Task: estimate the hybrid DFT (HSE06) result for Co2Mg3P2 in Cmcm.
Answer: computed band gap 0.00 eV

Task: estimate the hybrid DFT (HSE06) result for Ca5Sn2N6 in C2/m.
Answer: computed band gap 2.37 eV

Task: estimate the hybrid DFT (HSE06) result for K2Mo2O5(C2O4)2·2H2O in P21/c.
Answer: computed band gap 4.16 eV

Task: estimate the hybrid DFT (HSE06) result for VMnTe4 in P2/m.
Answer: computed band gap 0.00 eV

Task: estimate the hybrid DFT (HSE06) result for Ti2F13 in P-1.
Answer: computed band gap 0.32 eV

Task: estimate the hybrid DFT (HSE06) result for TiInCoTe3 in P2_1/m.
Answer: computed band gap 0.28 eV

Q: What does hybrid DFT (HSE06) give for C18H20CuN2O4 in P-1?
A: The computed band gap is 3.14 eV.

Task: estimate the hybrid DFT (HSE06) result for NpYNa2O6 in P2_1/c.
Answer: computed band gap 3.15 eV